Calculated properties

compound; space group; case; measured; method; remark; result
ordered In₀.₅Ga₁.₅O₃; Cm; -; -; PET-OMat-S (machine-learned potential); -; volume 11.9 Å³ per atom
cubic perovskite CsSnF₃; -; -; -; HSE06@PBE; -; calculated smallest direct gap 2.198 eV
Lu₆AuCd; Pm-3; at 6 GPa; -; PBE; -; density of states within about 0.2 eV of the Fermi level 1.099 states/eV per atom
VOCl; -; free-standing 2D crystal, -2% biaxial strain in its plane; -; vdW-DF-C09; -; work function 5.15 eV
La₂NAs; P3m1; -; -; PBEsol; -; hole mass (harmonic mean over directions) 0.829 m_e
BaSrZr₂O₆; Fm-3m; -; -; PBEsol; doubtful; hole mass (harmonic mean over directions) 1.230 m_e
hexagonal La₂O₃; P-3m1; -; formation enthalpy = -1793.7 kJ/mol (A-type hexagonal); MACE-MPA-0 (machine-learned potential); -; formation energy -3.60 eV per atom
ordered W₀.₆Mo₀.₄; Fmmm; -3% biaxial strain in the (001) plane; -; PET-MAD-S 1.6 (machine-learned potential); -; "energy relative to the unstrained cell 38.40 meV/atom; mean in-plane stress, positive in tension -13.37 GPa"
TaMoO₄; P2₁/c; -; -; MACE-MPA-0 (machine-learned potential); without LO-TO splitting; highest zone-center phonon frequency 753 cm⁻¹
Co₂Cu; P-3m1; -; -; PET-OMat-S (machine-learned potential); -; "elastic constant C44 64.66 GPa; Poisson's ratio (Hill average) 0.306; longitudinal speed of sound in a polycrystal 5.563 km/s; transverse speed of sound in a polycrystal 2.941 km/s; elastic Debye temperature 437.8 K"
Hg3SeTe2; P-3m1; -; -; r2SCAN; doubtful; density of states within about 0.2 eV of the Fermi level 0.430 states/eV per atom
MnSe; Cmc2₁; +2% uniaxial strain along [010], other dimensions held; unstrained MnSe (NaCl type, Fm-3m): band gap = 2.5 eV; PBEsol; -; calculated band gap 1.35 eV
ordered In₀.₅Al₀.₅Sb; F-43m; -; -; PBEsol; -; "lattice constant a 12.68 Å; density 5.019 g/cm³; mean distance to the nearest neighbour 2.715 Å"
ordered GeS₀.₅Se₀.₅; -; free-standing 2D crystal, +0.5% uniaxial strain in its plane, at right angles to a shortest lattice vector; -; CHGNet 0.3.0 (machine-learned potential); doubtful: it relaxed to a cell whose proportions differ from the given one's by over 8%; "energy relative to the unstrained cell 0.041 meV/atom; uniaxial stress, positive in tension 0.038 N/m"
tetragonal rutile VO₂; -; spins alternating (101) planes; -; PBEsol; -; "density of states within about 0.4 eV of the Fermi level 0.750 states/eV per atom; largest spin moment on one atom 0.000 μB; energy relative to the ferromagnetic start 43.91 meV per V atom"
Y6InAlN8; C2/m; +0.75% uniaxial strain along [100]; -; PET-OMAD-S (machine-learned potential); -; "energy relative to the unstrained cell 0.644 meV/atom; uniaxial stress, positive in tension 2.071 GPa"